DFT results

crystal	symmetry	system	functional	remark	result
F1 H4 Na5	C2/m	-	WC	-	hole effective mass (harmonic mean over directions) 1.625 m_0
Co2Ge3O8	C2/m	-	HSE12s	doubtful	hole effective mass (harmonic mean over directions) 2.287 m_0
Mo3 S6 Se4 W2	Cm	-	r2SCAN+D3(BJ)	-	hole effective mass (harmonic mean over directions) 0.779 m_0
Rb2TlBr3	Immm	-	TM	doubtful	hole effective mass (harmonic mean over directions) 1.208 m_0
Sr4SSe3	P2/c	-	vdW-DF3-opt1	-	hole effective mass (harmonic mean over directions) 0.445 m_0
cristobalite-type germanium oxide	P4_12_12	-	r²SCAN	-	hole effective mass (harmonic mean over directions) 2.702 m_0
lead monoxide	P6_3mc	-	vdW-DF-cx	-	hole effective mass (harmonic mean over directions) 1.305 m_0
Br3 Cs1 In1	R-3	-	r²SCAN	-	hole effective mass (harmonic mean over directions) 0.608 m_0
Al2 Ga2 In2 Se1 Te5	Cm	-	rev-vdW-DF2	-	hole effective mass (harmonic mean over directions) 0.303 m_0; mixing energy relative to In2Ga4Te5Se and In2Al4Te5Se in the Cm structure 1.802 meV/atom
Sb2ScAlO6	R3m	-	DFT-LDA	doubtful	hole effective mass (harmonic mean over directions) 2.894 m_0
beta-InSe	P63/mmc	sheet, 1 layer	DFT-LDA	-	hole effective mass (harmonic mean over directions) 3.617 m_0
Ga2 S1 Te1	P-3m1	two-dimensional (2D) nanosheet, number of layers: 4	rev-vdW-DF2	-	hole effective mass (harmonic mean over directions) 0.182 m_0
Ca1 Mg3 N6 Nb2	P1	-	HSE	-	hole effective mass (harmonic mean over directions) 0.638 m_0
CaPS3	R-3	-	r2SCAN+D4	-	hole effective mass (harmonic mean over directions) 1.487 m_0
Ag3 C6 K2 Rb1	C2/m	-	TM	doubtful	hole effective mass (harmonic mean over directions) 1.390 m_0
Bi1 O8 Sb1 Y2	Cmmm	-	r2SCAN+rVV10	-	hole effective mass (harmonic mean over directions) 2.011 m_0
Ba1 Cd2 Cs2 O4	C2/m	-	r²SCAN	doubtful	hole effective mass (harmonic mean over directions) 2.038 m_0
Ge2 Se1 Te1	Pmc2_1	-	r2SCAN+rVV10	-	hole effective mass (harmonic mean over directions) 0.464 m_0
Bi1 Cl6 Cs1 Mn1	P312	-	r²SCAN	doubtful	hole effective mass (harmonic mean over directions) 4.910 m_0
Al2 Hg1 O6 Sn1	R-3	-	SCAN+rVV10	-	hole effective mass (harmonic mean over directions) 2.272 m_0
O6 Si2 Ti1	Cc	-	r²SCAN	doubtful	hole effective mass (harmonic mean over directions) 2.901 m_0
Rb2CdF4	I4/mmm	-	LDA (VWN)	-	hole effective mass (harmonic mean over directions) 0.996 m_0
RbCdInCl6	P312	-	DFT-LDA	doubtful	hole effective mass (harmonic mean over directions) 6.437 m_0
K2I3Br	C2/m	-	r²SCAN	doubtful	hole effective mass (harmonic mean over directions) 3.676 m_0